First-principles data

formula & symmetry & case & functional & remark & result \\
\hline
triclinic Sr$_2$Ni$_2$Sb$_2$N & #2 & - & DFT-PBEsol & - & D(E) averaged from about 0.4 eV below to about 0.4 eV above E$_F$ 0.566 states/eV per atom \\
hexagonal Nb$_4$ZnC$_2$P & #187 & Au$_{\mathrm{Zn}}$ defect, 1 out of 4 & optB88-vdW & doubtful: it includes the strain energy of another functional's geometry & ΔE$_{sub}$ -0.22 eV \\
RaPdO2 & Cmcm & - & DFT-HSE06 & - & lattice parameter along the a axis 5.987 angstrom; b lattice parameter 9.340 angstrom; c lattice constant 5.344 angstrom \\
monoclinic In$_5$AsSb$_4$ & #8 & - & DFT-PBEsol & without LO-TO splitting & highest Γ-point phonon frequency 204 1/cm \\
(11$\bar{2}$0)-oriented rhombohedral MgHgS$_2$ surface & #166 & 3.9 Å thick layer & TASK & - & electron affinity 2.82 eV \\
monoclinic CuAsF$_5$ & #15 & S$_{\mathrm{F}}$ defect (next to 1 As), 1 out of 20 & r2SCAN+D3(BJ) & not the ground state; doubtful & net μ$_{spin}$ per cell 5 μ_B \\
Zr$_3$O & - & (10-10) film, slab thickness of about 8 Å & DFT-PBEsol & - & D(E) averaged from about 0.2 eV below to about 0.2 eV above E$_F$ 0.790 states/eV per atom \\
LiAlO2 & I41/amd & Zn substituting for Al, 1 in 10 & DFT-r2SCAN & - & net μ$_{spin}$ per cell 1 μ_B; max. atomic spin moment m$_s$ 0.194 μ_B \\
tetragonal Ca$_2$Au$_4$AgGa$_3$ & #115 & neutral V$_{\mathrm{Ga}}$ defect (8-fold site), pure-element reservoirs, 30-atom supercell & DFT-PBEsol & - & E$_f$ 1.38 eV \\
orthorhombic Ga$_6$P$_3$As$_2$Sb & #25 & neutral Sb$_{\mathrm{i}}$ defect, pure-element reservoirs, 24-atom supercell & MACE-MPA-0 (machine-learned potential) & - & E$_f$ 2.71 eV \\
SrYCuS3 & P21/m & - & DFT-r2SCAN & doubtful & directionally averaged hole effective mass (harmonic mean) 1.152 m_0 \\
LaZnSi & P-6m2 & (11-20) surface, 4.2 Å film & DFT-r2SCAN & - & work function 3.36 eV \\
(001)-oriented tetragonal CrNi$_4$ surface & #87 & 3.4 Å thick layer & v2-sregTM & - & magnetic moment 1.32 μ_B/atom \\
tetragonal Hf$_2$Pt$_{12}$AlGa & #139 & - & DFT-r2SCAN & - & calculated energy gap 0.00 eV \\
(100)-oriented monoclinic Pt$_5$Cu surface & #12 & 11.6 Å thick layer & DFT-r2SCAN & - & calculated energy gap 0.00 eV \\
rhombohedral PbTaNbV$_2$O$_{11}$ & #160 & - & DFT-PBEsol & - & directionally averaged hole effective mass (harmonic mean) 1.837 m_0; median energy of optical excitations 5.643 eV \\
rhombohedral TaWMo$_4$Al$_2$ & #166 & neutral V$_{\mathrm{Al}}$ defect, supercell size: 32 atoms & DFT-HSE06 & - & D(E) averaged from about 0.4 eV below to about 0.4 eV above E$_F$ 0.442 states/eV per atom \\
hexagonal Ba$_2$Sr$_3$InGa$_5$ & #187 & - & HSE12s & - & D(E) averaged from about 0.4 eV below to about 0.4 eV above E$_F$ 0.547 states/eV per atom \\
ScPtAu & I4mm & - & MS-PBEl & - & D(E) averaged from about 0.4 eV below to about 0.4 eV above E$_F$ 0.468 states/eV per atom \\
monoclinic In$_5$N$_2$P$_3$ & #8 & - & DFT-PBEsol & - & lowest optical phonon frequency at Γ (imaginary shown as negative) 58.10 1/cm \\
PoSe3 & Im-3m & - & DFT-HSE06 & - & bulk modulus 73 GPa \\
tetragonal Y$_2$Pt$_4$NiAl$_3$ & #115 & neutral V$_{\mathrm{Al}}$ defect (8-fold site), supercell size: 30 atoms & r2SCAN+SOC & - & D(E) averaged from about 0.4 eV below to about 0.4 eV above E$_F$ 0.530 states/eV per atom \\
trigonal InFe$_2$Co$_9$N$_3$ & #164 & - & MACE-MPA-0 (machine-learned potential) & - & bulk modulus 203 GPa \\
monoclinic AgAuS & #11 & As$_{\mathrm{S}}$ defect, 1 out of 12 & r2SCAN+D3(BJ) & - & ΔE$_{sub}$ 1.18 eV \\
monoclinic Sb$_2$AsS$_2$ & #12 & sheet, 3-layer slab & rVV10 & - & ionization potential (IP) 4.47 eV \\
MgInSnBi & P4mm & (110) surface, 12.2 Å film & DFT-r2SCAN & doubtful: the cells may differ in a second way, such as a distortion that only some of them made, so their differences needn't come from the stated change & work function 4.02 eV \\
monoclinic Gd$_2$Si$_2$O$_7$ & #12 & neutral V$_{\mathrm{O}}$ defect (site 1 of 3), supercell size: 33 atoms & PBEsol+SOC & doubtful & net μ$_{spin}$ per cell 41.73 μ_B; max. atomic spin moment m$_s$ 6.741 μ_B; magnitude of the largest atomic orbital magnetic moment 0.016 μ_B \\
(010)-oriented monoclinic Fe$_2$Co$_2$Al$_7$ surface & #12 & 3.7 Å thick layer & DFT-HSE06 & - & magnetic moment 0.78 μ_B/atom \\
triclinic K$_4$In$_3$GaS$_8$ & #1 & - & DFT-r2SCAN & - & directionally averaged hole effective mass (harmonic mean) 1.131 m_0; E$_{mix}$ (ref. KInS$_2$ and KGaS$_2$, both Pna21) 2.069 meV/atom \\
(100)-oriented tetragonal Pd$_2$AuIn$_2$ surface & #127 & 7.4 Å thick layer & WC & - & work function 4.35 eV \\
BaRuSbO6 & P312 & neutral Cu interstitial, 27-atom cell & WC & - & net μ$_{spin}$ per cell 8 μ_B; max. atomic spin moment m$_s$ 1.543 μ_B \\
delta-Pd$_2$Al$_3$ & #164 & As$_{\mathrm{Al}}$ defect (11-fold site), 1 out of 27 & DFT-r2SCAN & - & D(E) averaged from about 0.4 eV below to about 0.4 eV above E$_F$ 0.230 states/eV per atom \\